Calculated properties

[r²SCAN] Pt2ZnGa (space group P4/mmm, tetragonal): real part of the dielectric function at 633 nm = -2.5, imaginary permittivity ε″ at 633 nm = 9.5
[r2SCAN+rVV10] sulphuryl fluoride (space group P41212, tetragonal): average Bader volume of S = 3.7 Å3, average Bader volume of O = 18.0 Å3, average Bader volume of F = 15.1 Å3
[r²SCAN] Ca2Pd2Bi (space group Immm, orthorhombic): shortest Pd–Pd bond length = 2.67 Å, shortest Pd–Bi bond length = 2.82 Å, shortest Ca–Pd bond length = 3.04 Å
[r²SCAN] LaScAl6 (space group P-6m2, hexagonal): formation enthalpy = -0.4 eV atom⁻¹